Formula, Symmetry, System, Theory, Remark, Result, measured
orthorhombic VTaO5, "Pnma, orthorhombic", "substitutional H impurity at the O site (site 1 of 4), substituted fraction x = 1/20", r²SCAN+D3(BJ), -, substitution energy 4.47 eV, -
tetragonal Sn2Co2Ca, "I4/mmm, tetragonal", -, DFT (r2SCAN), -, ΔHf -0.11 eV/atom, -
rhombohedral ordered Hf0.25Zr0.75Se2, "R-3m, rhombohedral", "neutral Li interstitial, 24 atoms/cell", HSE06+D3(BJ), -, computed maximum bandgap in the neighbourhood of the Fermi energy 0.829 eV; computed occupied-unoccupied gap 0.000 eV, -
tetragonal SnYb2Ge2, "P4/mbm, tetragonal", "substitutional Zn impurity at the Ge site, substituted fraction x = 1/12", SevenNet-l3i5 (machine-learned potential), -, substitution energy 0.37 eV, -
tetragonal SnRhIrLaP, "P4/nmm, tetragonal", -, DFT (LDA), doubtful: it includes the strain energy of another functional's geometry, ΔHf -0.94 eV/atom, -
beta-polonium, -, "(10-10) surface plane, 12.4 Å thick film", DFT (PBEsol), -, computed band-gap energy 0.00 eV, "bulk Po (β, simple rhombohedral, R-3m): band gap = 0 eV (metallic, no gap)"
trigonal Pd3Mg2Sb, "P-3m1, trigonal", "(11-20) surface plane, 9.1 Å thick film", r²SCAN+D3(BJ), -, γ_surf 1.23 J/m², -
cubic WLiF6, "Fm-3m, cubic", "substitutional Mg impurity at the Li site, substituted fraction x = 1/4", rev-vdW-DF2, "doubtful: the average over energy may be far from the value at the Fermi level itself, and can even change the other way", D(E) averaged from about 0.4 eV below to about 0.4 eV above EF 0.956 states/eV per atom, -